Computed values

| Crystal | Symmetry | Case | Theory | Remark | Result |
|---|---|---|---|---|---|
| one Hf atom filling a single Sc vacancy in the top atomic layer of the Sc-terminated (010) facet of ScSi | - | axes c < a < b | rev-vdW-DF2 | this method missed its lab check on pure metals; run without spin, though it may be magnetic; reference state: run without spin, though it may be magnetic | segregation energy relative to the equivalent site 4.8 Å below the surface (negative if this site is favored) 0.73 eV |
| Zr (zirconium) | P6₃/mmc | Ru substituting for Zr at the I2 intrinsic stacking fault on (0001) | RPBE on r2SCAN geometries | not checked against measurements; a lower structure may be missing | E_seg at the site nearest the fault plane, negative for binding 0.001 eV; E_seg at the most stable site near the fault, negative for binding -0.138 eV |
| Pd in place of one Ni atom 0.7 Å below the Ni-terminated δ-Ni2Si(100) surface | - | axes b < a < c | r2SCAN+rVV10 on rescaled rev-vdW-DF2 geometries | the same calculation in rev-vdW-DF2 missed its lab check on pure metals | segregation energy relative to the equivalent site 3.8 Å below the surface (negative if this site is favored) -0.54 eV |
| ZrN | Fm-3m | B on N's site at the coherent twin boundary through the cations on (111) | r2SCAN meta-GGA | not checked against measurements; the reference site may not be converged | E_seg at the site nearest the fault plane, negative for binding 0.050 eV; E_seg at the most stable site near the fault, negative for binding -0.053 eV; change in fault energy per 1% of sites, estimated for a dilute random solid solution 3.4 mJ/m² |